{"compound": "monoclinic Pd5B (palladium boride)", "space_group": "P21/c", "method": "r2SCAN, for the best-conducting or the mean polarisation", "remark": "above a zero of ε1 at 5.35 eV that is too damped to count", "lowest plasmon energy ħω_p (highest-conductivity or averaged polarization) [eV]": 22.94}